Simulation summary

According to SevenNet-0 (machine-learned potential), TiPdNiAu (space group #119) has a G_VRH of 31.60 GPa, a VRH Young's modulus of 89.19 GPa, an elastic tensor component C11 of 193.3 GPa, an elastic tensor component C12 of 172.5 GPa, an elastic tensor component C13 of 149.7 GPa and an elastic tensor component C33 of 183.3 GPa. At the r²SCAN level, ordered Sc0.75Ga0.25N (space group #47) shows a G_VRH of 145.3 GPa, a VRH Young's modulus of 355.6 GPa, a Voigt-Reuss-Hill Poisson ratio ν_VRH of 0.224, a longitudinal wave speed c_L in a polycrystal of 9.116 km s⁻¹ and a speed of sound (shear waves, polycrystal) of 5.439 km s⁻¹. According to SevenNet-l3i5 (machine-learned potential), Hf3WO8 (space group #71) has a G_VRH of 67.19 GPa, a VRH Young's modulus of 181.1 GPa, a Voigt-Reuss-Hill Poisson ratio ν_VRH of 0.348, a longitudinal wave speed c_L in a polycrystal of 5.584 km s⁻¹, a speed of sound (shear waves, polycrystal) of 2.698 km s⁻¹ and a Debye temperature derived from elastic moduli of 386.9 K. According to PET-MAD-S 1.6 (machine-learned potential), CsInI2 (space group #166) has a G_VRH of 5.18 GPa, a VRH Young's modulus of 13.37 GPa, an elastic tensor component C11 of 16.67 GPa, an elastic tensor component C12 of 5.45 GPa, an elastic tensor component C13 of 9.09 GPa and an elastic tensor component C33 of 15.30 GPa. According to PET-MAD-S 1.6 (machine-learned potential), Cd2HgZnS4 (space group P-4m2) has a G_VRH of 19.07 GPa, a VRH Young's modulus of 51.88 GPa, an elastic tensor component C11 of 90.99 GPa, an elastic tensor component C12 of 37.03 GPa, an elastic tensor component C13 of 55.32 GPa and an elastic tensor component C33 of 81.16 GPa. At the PET-OMat-S (machine-learned potential) level, TiSnS2Te2 (space group #5) shows a G_VRH of 3.61 GPa, a VRH Young's modulus of 8.69 GPa, a Voigt-Reuss-Hill Poisson ratio ν_VRH of 0.205, a longitudinal wave speed c_L in a polycrystal of 1.681 km s⁻¹, a speed of sound (shear waves, polycrystal) of 1.024 km s⁻¹ and a Debye temperature derived from elastic moduli of 99.21 K. At the MACE-MPA-0 (machine-learned potential) level, PbCd3TeSSe2 (space group #8) shows a G_VRH of 8.88 GPa, a VRH Young's modulus of 23.90 GPa, a Voigt-Reuss-Hill Poisson ratio ν_VRH of 0.346, a longitudinal wave speed c_L in a polycrystal of 2.607 km s⁻¹, a speed of sound (shear waves, polycrystal) of 1.266 km s⁻¹ and a Debye temperature derived from elastic moduli of 133.0 K. According to PET-MAD-S 1.6 (machine-learned potential), Ca2LaAlN (space group P4/mmm) has a G_VRH of 39.61 GPa, a VRH Young's modulus of 96.80 GPa, an elastic tensor component C11 of 94.58 GPa, an elastic tensor component C12 of 29.16 GPa, an elastic tensor component C13 of 39.20 GPa and an elastic tensor component C33 of 125.5 GPa. At the PET-OMat-S+D3(BJ) (machine-learned potential) level, KInS (space group #11) shows a G_VRH of 9.37 GPa, a VRH Young's modulus of 23.61 GPa, a Voigt-Reuss-Hill Poisson ratio ν_VRH of 0.260, a longitudinal wave speed c_L in a polycrystal of 2.882 km s⁻¹, a speed of sound (shear waves, polycrystal) of 1.640 km s⁻¹ and a Debye temperature derived from elastic moduli of 175.5 K. At the PET-OMat-S (machine-learned potential) level, CuAgZnSiSe4 (space group I-4) shows a G_VRH of 22.08 GPa, a VRH Young's modulus of 58.67 GPa, an ω_max(Γ) of the simulation cell of 379.4 cm-1, a ΔH_mix relative to Cu2ZnSiSe4 (I-42m) and Ag2ZnSiSe4 (I-42m) of 8.911 meV/atom, a Voigt-Reuss-Hill Poisson ratio ν_VRH of 0.329 and a longitudinal wave speed c_L in a polycrystal of 4.093 km s⁻¹. According to LDA, ordered Sn0.25Si0.375Ge0.375 (space group #8) has a G_VRH of 47.07 GPa, a VRH Young's modulus of 115.5 GPa, an ω_max(Γ) of the simulation cell of 381.9 cm-1, a Voigt-Reuss-Hill Poisson ratio ν_VRH of 0.227, a calculated Vickers hardness (empirical relation) of 7.107 GPa and a longitudinal wave speed c_L in a polycrystal of 5.272 km s⁻¹. At the SevenNet-0 (machine-learned potential) level, BaCuZnGa (space group #160) shows a G_VRH of 15.45 GPa, a VRH Young's modulus of 41.62 GPa, an elastic tensor component C11 of 82.05 GPa, an elastic tensor component C12 of 46.84 GPa, an elastic tensor component C13 of 26.69 GPa and an elastic tensor component C33 of 58.01 GPa. According to PET-OMat-S (machine-learned potential), La4S2TeSeH4 (space group #12) has a G_VRH of 42.52 GPa, a VRH Young's modulus of 105.8 GPa, an ω_max(Γ) of the simulation cell of 1064 cm-1, a ΔH_mix relative to La2STeH2 (P-3m1) and La2SSeH2 (P-3m1) of 10.22 meV/atom, a Voigt-Reuss-Hill Poisson ratio ν_VRH of 0.244 and a longitudinal wave speed c_L in a polycrystal of 4.634 km s⁻¹. At the PET-OMat-S (machine-learned potential) level, YGaAl2N4 (space group #25) shows a G_VRH of 75.71 GPa, a VRH Young's modulus of 195.3 GPa, a Voigt-Reuss-Hill Poisson ratio ν_VRH of 0.290, a longitudinal wave speed c_L in a polycrystal of 7.595 km s⁻¹, a speed of sound (shear waves, polycrystal) of 4.132 km s⁻¹ and a Debye temperature derived from elastic moduli of 590.1 K. According to PET-MAD-S 1.6 (machine-learned potential), HfZr4Ag (space group #123) has a G_VRH of 32.07 GPa, a VRH Young's modulus of 85.17 GPa, an elastic tensor component C11 of 126.4 GPa, an elastic tensor component C12 of 49.34 GPa, an elastic tensor component C13 of 72.47 GPa and an elastic tensor component C33 of 99.95 GPa. According to MACE-MPA-0 (machine-learned potential), Rb2LaScS4 (space group P2/m) has a G_VRH of 24.01 GPa, a VRH Young's modulus of 59.90 GPa, a Voigt-Reuss-Hill Poisson ratio ν_VRH of 0.247, a longitudinal wave speed c_L in a polycrystal of 4.468 km s⁻¹, a speed of sound (shear waves, polycrystal) of 2.589 km s⁻¹ and a Debye temperature derived from elastic moduli of 281.8 K. At the EAM (force field) level, Zr4CoAg (space group #123) shows a G_VRH of 31.09 GPa, a VRH Young's modulus of 85.07 GPa, an elastic tensor component C11 of 140.3 GPa, an elastic tensor component C12 of 82.49 GPa, an elastic tensor component C13 of 102.4 GPa and an elastic tensor component C33 of 114.5 GPa. According to MACE-MPA-0 (machine-learned potential), Sr2Ag (space group #58) has a G_VRH of 6.91 GPa, a VRH Young's modulus of 18.02 GPa, a Voigt-Reuss-Hill Poisson ratio ν_VRH of 0.304, a longitudinal wave speed c_L in a polycrystal of 2.634 km s⁻¹, a speed of sound (shear waves, polycrystal) of 1.396 km s⁻¹ and a Debye temperature derived from elastic moduli of 131.4 K. According to PET-OMAD-S (machine-learned potential), Cs2MgI2Cl2 (space group #139) has a G_VRH of 5.41 GPa, a VRH Young's modulus of 14.54 GPa, an elastic tensor component C11 of 31.34 GPa, an elastic tensor component C12 of 16.63 GPa, an elastic tensor component C13 of 5.81 GPa and an elastic tensor component C33 of 24.37 GPa. At the PET-OMat-S (machine-learned potential) level, PbSi8C (space group #160) shows a G_VRH of 28.84 GPa, a VRH Young's modulus of 76.83 GPa, an elastic tensor component C11 of 113.0 GPa, an elastic tensor component C12 of 44.52 GPa, an elastic tensor component C13 of 65.57 GPa and an elastic tensor component C33 of 112.0 GPa. At the PET-OMat-S (machine-learned potential) level, Mg3Cd2ZnTe6 (space group #115) shows a G_VRH of 13.79 GPa, a VRH Young's modulus of 36.67 GPa, an elastic tensor component C11 of 57.93 GPa, an elastic tensor component C12 of 19.06 GPa, an elastic tensor component C13 of 30.15 GPa and an elastic tensor component C33 of 47.97 GPa. When CdSe (P63mc) is measured, the shear modulus is 15.3 GPa, the Young's modulus is 50 GPa, the Poisson's ratio is 0.37, the longitudinal speed of sound is 3.86 km/s (300 K), the transverse speed of sound is 1.59 km/s and the Debye temperature is 181 K. At the PBEsol level, CdSe (space group #36) shows a G_VRH of 14.84 GPa, a VRH Young's modulus of 40.66 GPa, a Voigt-Reuss-Hill Poisson ratio ν_VRH of 0.370, a longitudinal wave speed c_L in a polycrystal of 3.579 km s⁻¹, a speed of sound (shear waves, polycrystal) of 1.624 km s⁻¹ and a Debye temperature derived from elastic moduli of 179.0 K. At the PET-OMAD-S (machine-learned potential) level, AgAuSn (space group #166) shows a G_VRH of 13.52 GPa, a VRH Young's modulus of 38.19 GPa, an elastic tensor component C11 of 96.36 GPa, an elastic tensor component C12 of 73.28 GPa, an elastic tensor component C13 of 53.18 GPa and an elastic tensor component C33 of 102.0 GPa. According to HSE06, TiZrCrMo3 (space group #160) has a G_VRH of 67.99 GPa, a VRH Young's modulus of 184.0 GPa, an elastic tensor component C11 of 315.6 GPa, an elastic tensor component C12 of 162.0 GPa, an elastic tensor component C13 of 159.6 GPa and an elastic tensor component C33 of 289.7 GPa.